Computed values

At the DFT (PBEsol) level, the band of the twist of SiH2 bonded to two O (mixed with the symmetric Si-O stretch of O bonded to two Si; motion of the slab's own bonds; one mode per cell) at the reacting site after the step O-H* + O-SiH3* → (O)2SiH2* + H2 (earlier: SiH3(NiPr2) binds at O-H and loses NiPr2 as HNiPr2) on OH-terminated amorphous SiO2 (4.1 OH nm⁻²) (cell covering 1.5 square nanometres) (remark: such values missed their lab check in r2SCAN+rVV10; one small patch, and a learned potential made the glass; the product may have lower forms; less sure, as it couples to atoms that were held) shows a ν̃_harm of 695 1/cm.
At the rev-vdW-DF2 level, the band of the bend of SiH bonded to two Si (mixed with the bend of H bonded to two Si; the lower in wavenumber of 2 such; one mode per cell) at the reacting site after the step H* + H* → H2(g) (with both atoms from the first of two neighbouring top atoms that aren't dimerised (SiH-H and SiH-H); each site atom also has an outer H) on H-passivated Si(001)-2×1 (cell covering 2.4 square nanometres) (remark: the product may have lower forms) shows a ν̃_harm of 450 1/cm.